Simulation summary

## monoclinic zirconium dioxide in P2₁/c, no. 14, point defect Ti_Zr, charge 0, atom: O with 1 Ti at 1.88 Å and 2 Zr at 2.14 to 2.21 Å, 1.9 Å from the defect
PBEsol ΔSCF on r2SCAN geometries results
remark: such values missed their lab check
core-level O 1s binding-energy shift (relative to the same site in the perfect crystal): 0.12 eV
core-level O 1s binding-energy shift (relative to the mean over O's sites in the perfect crystal): -0.10 eV